Formula  Space group  Theory  Result
MgCrV(PO4)2F2  P1, #1  r2SCAN+U  average Bader volume per Mg atom 5.1 Å^3; average Bader volume per Cr atom 7.6 Å^3; average Bader volume per V atom 7.9 Å^3; average Bader volume per P atom 2.8 Å^3; average Bader volume per O atom 15.2 Å^3; average Bader volume per F atom 13.1 Å^3
PmCuOS  P4/nmm, #129  r2SCAN shifted to the HSE06 gap  zero-frequency electronic refractive index 2.48; electronic dielectric constant 6.17; refractive index at a wavelength of 589 nm 2.62; Δn(λ → ∞) 0.114; optical anisotropy Δn (589 nm) 0.149; constringence 14
Zr4PtAu  P4/mcc, #124  r2SCAN meta-GGA  density of states at the Fermi energy including spin-orbit interaction 0.98 per eV per atom
NiCu5Al6  Cmmm  r2SCAN meta-GGA  electronic DOS at the Fermi energy 0.19 per eV per atom